When Ga3AlAsSb3 (space group #156) ((0001)-plane biaxial strain: +1%) is calculated with DFT-r2SCAN, the DOS within ~0.2 eV of E_F is 0.029 states/eV per atom, the energy relative to the unstrained structure is 2.169 meV/atom and the direction-averaged in-plane stress σ_ip (positive for tension) is 1.290 GPa.
When Ta7Ti (space group #123) (uniaxial strain ε = +2% along [001]) is calculated with MACE-MPA-0 (machine-learned potential), the volume is 18 A^3/atom.